| Compound | System | Theory | Remark | Harmonic wavenumber [cm-1] |
|---|---|---|---|---|
| hydroxylated (101) face of α-cristobalite SiO2 with 4.9 OH nm⁻² present as single silanols | band of the bend of OH bonded to Si (the higher in wavenumber of 2 such; one mode per cell) at the reacting site after the step Ru(chd)(CO)3 → Ru(chd)(CO)2* + CO (chd = 1,3-cyclohexadiene), 1.6 nm² surface cell | r²SCAN+rVV10 | such values missed their lab check in r2SCAN+rVV10; the product may have lower forms | 984 |